Calculated properties

Formula	Symmetry	Case	Theory	Remark	Result
3C-SiC	F-43m	Te on C's site, charge +1, 1 unpaired electron, no free-carrier scattering, 1e20 defects/cm³	PBEsol (partly with r²SCAN force constants) + T-matrix and Boltzmann transport	the same calculation in r2SCAN missed its lab check on dopants that give free carriers; leaves out scattering by the defect's spin or reorientation	mean inverse phonon lifetime at 2 THz from the defect mass difference alone 1.8 ns⁻¹; mean inverse phonon lifetime at 3 THz from the defect mass difference alone 17 ns⁻¹; mean inverse phonon lifetime at 4 THz from the defect mass difference alone 170 ns⁻¹; mean inverse phonon lifetime at 6 THz from the defect mass difference alone 190 ns⁻¹; mean inverse phonon lifetime at 8 THz from the defect mass difference alone 73 ns⁻¹; mean inverse phonon lifetime at 12 THz from the defect mass difference alone 88 ns⁻¹
α-Al₂O₃	R3̄c	Gd atom occupying an Al lattice site (Gd(Al)), charge q = 0, n_def = 1×10²⁰ cm⁻³	HSE06 (partly with r²SCAN force constants) + T-matrix and Boltzmann transport	the same calculation in r2SCAN missed its lab check	mean inverse phonon lifetime at 2 THz from the defect mass difference alone 2.7 ns⁻¹; mean inverse phonon lifetime at 3 THz from the defect mass difference alone 34 ns⁻¹; mean inverse phonon lifetime at 4 THz from the defect mass difference alone 410 ns⁻¹; mean inverse phonon lifetime at 6 THz from the defect mass difference alone 97 ns⁻¹; mean inverse phonon lifetime at 8 THz from the defect mass difference alone 71 ns⁻¹; mean inverse phonon lifetime at 12 THz from the defect mass difference alone 42 ns⁻¹
ZnInGaO₄	R3m	Li atom occupying an In lattice site (Li(In)), ordered approximant, net defect charge -2 e, 1×10²⁶ defects/m³, e-ph scattering omitted	r²SCAN + T-matrix and Boltzmann transport	this method missed its lab check on dopants that give free carriers; the real, disordered material conducts heat much less well; rough, as an atom is too loosely held to be harmonic	mean inverse phonon lifetime at 0.5 THz from the defect mass difference alone 0.013 ns⁻¹; mean inverse phonon lifetime at 1 THz from the defect mass difference alone 0.19 ns⁻¹; mean inverse phonon lifetime at 1.5 THz from the defect mass difference alone 0.91 ns⁻¹; mean inverse phonon lifetime at 2 THz from the defect mass difference alone 1.9 ns⁻¹; mean inverse phonon lifetime at 3 THz from the defect mass difference alone 13 ns⁻¹; mean inverse phonon lifetime at 4 THz from the defect mass difference alone 32 ns⁻¹
Si	-	Sn on a lattice site (Sn(Si)), charge q = 0, n_def = 1×10²⁰ cm⁻³	PBEsol (partly with r²SCAN force constants) + T-matrix and Boltzmann transport	the same calculation in r2SCAN missed its lab check	mean inverse phonon lifetime at 1 THz from the defect mass difference alone 0.41 ns⁻¹; mean inverse phonon lifetime at 1.5 THz from the defect mass difference alone 3.1 ns⁻¹; mean inverse phonon lifetime at 2 THz from the defect mass difference alone 21 ns⁻¹; mean inverse phonon lifetime at 3 THz from the defect mass difference alone 160 ns⁻¹; mean inverse phonon lifetime at 4 THz from the defect mass difference alone 53 ns⁻¹; mean inverse phonon lifetime at 6 THz from the defect mass difference alone 50 ns⁻¹
bixbyite In2O3	Ia-3	Nb on In's site, C2-symmetric In site, charge +2, no free-carrier scattering, 1e20 defects/cm³	r²SCAN + T-matrix and Boltzmann transport	this method missed its lab check on dopants that give free carriers	mean inverse phonon lifetime at 0.5 THz from the defect mass difference alone 0.00057 ns⁻¹; mean inverse phonon lifetime at 1 THz from the defect mass difference alone 0.0090 ns⁻¹; mean inverse phonon lifetime at 1.5 THz from the defect mass difference alone 0.048 ns⁻¹; mean inverse phonon lifetime at 2 THz from the defect mass difference alone 0.16 ns⁻¹; mean inverse phonon lifetime at 3 THz from the defect mass difference alone 1.1 ns⁻¹; mean inverse phonon lifetime at 4 THz from the defect mass difference alone 4.4 ns⁻¹
alpha-Ga₂O₃	-	Zn atom occupying a Ga lattice site (Zn(Ga)), net charge -1 per defect, number density 1 x 10^20/cm^3, scattering by free charge carriers excluded	r²SCAN + T-matrix and Boltzmann transport	this method missed its lab check on dopants that give free carriers	mean inverse phonon lifetime at 1.5 THz from the defect mass difference alone 0.00097 ns⁻¹; mean inverse phonon lifetime at 2 THz from the defect mass difference alone 0.0034 ns⁻¹; mean inverse phonon lifetime at 3 THz from the defect mass difference alone 0.025 ns⁻¹; mean inverse phonon lifetime at 4 THz from the defect mass difference alone 0.17 ns⁻¹; mean inverse phonon lifetime at 6 THz from the defect mass difference alone 0.40 ns⁻¹; mean inverse phonon lifetime at 8 THz from the defect mass difference alone 0.55 ns⁻¹
MgO	-	F atom occupying an O lattice site (F(O)), net charge +1 per defect, number density 1 x 10^20/cm^3, scattering by free charge carriers excluded	PBEsol (partly with r²SCAN force constants) + T-matrix and Boltzmann transport	the same calculation in r2SCAN missed its lab check on dopants that give free carriers	mean inverse phonon lifetime at 2 THz from the defect mass difference alone 0.0014 ns⁻¹; mean inverse phonon lifetime at 3 THz from the defect mass difference alone 0.0069 ns⁻¹; mean inverse phonon lifetime at 4 THz from the defect mass difference alone 0.022 ns⁻¹; mean inverse phonon lifetime at 6 THz from the defect mass difference alone 0.10 ns⁻¹; mean inverse phonon lifetime at 8 THz from the defect mass difference alone 0.18 ns⁻¹; mean inverse phonon lifetime at 12 THz from the defect mass difference alone 10 ns⁻¹
diamond (C)	-	La on a lattice site (La(C)), net charge +1 per defect, number density 1 x 10^20/cm^3, scattering by free charge carriers excluded	HSE06 (partly with r²SCAN force constants) + T-matrix and Boltzmann transport	the same calculation in r2SCAN missed its lab check on dopants that give free carriers; from a small supercell, whose images affect the defect strongly	mean inverse phonon lifetime at 4 THz from the defect mass difference alone 9.3 ns⁻¹; mean inverse phonon lifetime at 6 THz from the defect mass difference alone 240 ns⁻¹; mean inverse phonon lifetime at 8 THz from the defect mass difference alone 710 ns⁻¹; mean inverse phonon lifetime at 12 THz from the defect mass difference alone 96 ns⁻¹; mean inverse phonon lifetime at 16 THz from the defect mass difference alone 59 ns⁻¹; mean inverse phonon lifetime at 24 THz from the defect mass difference alone 75 ns⁻¹